Calculated properties

With r2SCAN+rVV10, we obtain for a shorted capacitor of wurtzite AlN (0001) between Ti-ended TiN(111) electrodes (8 cation planes thick, rock-salt TiN strained to fit the film, abrupt single-domain model, at the interface that the polarization points toward) (remark: not checked against measurements; the film reconstructed here) a number of contacts per unit area between film Al and electrode Ti atoms of 36.0 per nm², a smallest interatomic separation between film-side Al and electrode-side Ti of 2.88 Å and an average Al(film)–Ti(electrode) contact distance of 2.89 Å.